According to hybrid DFT (HSE06), interstitial H in a non-crystalline In-Ga-Zn mixed oxide (In:Ga:Zn = 4:2:3 by moles of metal) (remark: a learned potential made the glass; not checked against measurements; the RPA puts such levels lower in energy) has a std. dev. over samples of the (+1/-1) CTL (lowest-energy site per charge state, hydride sites only at charge -1) of 0.19 eV.